Within r2SCAN meta-GGA, antimony trifluoride (SbF3) (space group Cmcm) is found to have an orientationally averaged electronic relative permittivity εr,∞ of 3.065 and a static refractive index n(0) averaged over directions of 1.751. In experiments on SbF3 (Ama2), the refractive index is 1.62 (at 589 nm, middle principal value).
Within DFT (PBEsol), K2PbSnSb2 (space group P3m1) (remark: doubtful) is found to have an orientationally averaged electronic relative permittivity εr,∞ of 13.48 and a static refractive index n(0) averaged over directions of 3.672.